Calculated properties

Formula; Symmetry; Case; Functional; Remark; Result
4H-SiC; -; Na(C) defect, at the 2b Wyckoff position with 4 Si nearest neighbours, average distance 1.88 Å; HSE06; "a charge may not be stable; the host's gap may be too narrow"; "(0/+) donor level above the valence band 2.27 eV; (0/+) donor level below the conduction band 0.87 eV; (−/0) acceptor level above the valence band 2.41 eV; (−/0) acceptor level below the conduction band 0.73 eV"
2×1-reconstructed Si(100) slab with both atoms of every dimer singly H-terminated; -; "C atom (in C2H6In; bonded to 3 H and In; one of 2 alike) of the adsorbed product of the step Si-H* + InMe3 → Si-InMe2* + CH4, at a coverage of 0.85/nm²"; PBEsol ΔSCF on r2SCAN+rVV10 geometries; "not checked against measurements; the product may have lower forms"; C 1s binding energy shift with respect to C bound to 3 H and one In in gaseous trimethylindium -0.98 eV
TiH(NH2)F(ads) → Ti(NH2)F(ads) + H(ads) on TiN(100) with mixed N/Ti termination; -; -; rev-vdW-DF2; -; "Ti–H distance in the transition state, breaking bond 3.50 Å; modulus of the imaginary harmonic frequency of the transition structure on a rigid slab 253 cm-1; net atomic Bader charges summed over the adsorbate in the transition state -0.53 e; zero-point energy correction to the forward activation energy -0.08 eV"
Al3Sc; Pm-3m; dissolved Ta, rich limits set by the pure elements or spontaneous vacancies, ignoring other compounds; r2SCAN; "this method missed its lab check; this route is in doubt"; "Q (V_Al mechanism, equilibrium, Al-rich, from the most stable site) 5.09 eV; Q (V_Al mechanism, equilibrium, Sc-rich, from the most stable site) 2.31 eV"
two-atom system of uncharged Nb and W in free space; -; pair energy minus the sum of the isolated-atom energies, lowest state found; scalar-relativistic MP2; not checked against measurements; "interatomic potential at 0.9 Å 356.5 eV; interatomic potential at 1 Å 210.7 eV"
Mo((CH3)3CN) moiety bound to the (321) face of elemental molybdenum; -; -; rev-vdW-DF2; this method missed its lab check; E_f (vs. Mo(s), CH4(g), NH3(g), H2(g)) 1.25 eV
monoclinic HfO2; -; F(O)-N(O) complex, charge -1, spin 1/2, on the O site with 4 Hf at a mean 2.20 Å and the O site with 3 Hf at a mean 2.08 Å, about C1 symmetry, nucleus: Hf with 7 O at 2.05 to 2.23 Å, 3.38 Å from the atom with the most spin; HSE06; "hardly checked against measurements for such a metal; the orbital term is left out, and may be large; the isotropic part lacks core polarization"; "Hf-177 isotropic HFCC 17.7 MHz; axial part (A∥ − A_iso)/2 of the ¹⁷⁷Hf hyperfine tensor -0.97 MHz"
alpha-Si3N4; -; B(i) defect; DD-RSH-CAM; -; "nearest-neighbour B–N distance, charge state +3 1.51 Å; nearest-neighbour B–N distance, charge state +2 1.61 Å; nearest-neighbour B–N distance, charge state -1 1.47 Å; nearest-neighbour B–N distance, charge state -3 1.57 Å; nearest-neighbour B–Si distance, charge state -5 1.90 Å"